When the decomposition of surface-bound CHCC to surface-bound CH and C2 on silicon-terminated tetragonal MoSi2(112) is calculated with harmonic transition-state theory on r²SCAN+rVV10//rev-vdW-DF2 (remark: the same calculation in rev-vdW-DF2 missed its lab check on barriers; the surface itself rearranges; a much lower path may exist), the log10 of the forward rate constant in s⁻¹ (200 °C) is -9.9, the log10 of the forward rate constant in s⁻¹ (300 °C) is -5.9, the log10 of the forward rate constant in s⁻¹ (400 °C) is -3.1 and the log10 of the backward rate constant in s⁻¹ (300 °C, per site at unit coverages) is 1.3.